First-principles data

formula; space group; case; theory; remark; result; observed
tetragonal TiO2; P4_2/nmc; (001) slab; r2SCAN meta-GGA; perhaps lowered by a distortion; surface energy σ 0.62 J/m^2; TiO2 (rutile, P42/mnm): mean surface energy = 2.2 J/m² (surface enthalpy)
triclinic Be2B3C2N7; P1; -; Pollmann-Büttner model on r²SCAN+rVV10, with the ions' screening; -; "direct exciton binding energy including phonon screening 0.2778 eV; direct exciton radius aX (lattice polarisation included) 4.3 Å"; -
orthorhombic Mg2ZnF6; Pnnm; -; DD-r²SCANH with spin-orbit coupling; -; DD-r2SCANH minimum direct gap minus fundamental gap 0.00 eV; -
monoclinic FeAl2V3O12; C2/m; -; r²SCAN+U; without LO-TO splitting; top zone-centre optical mode 970 cm^-1; -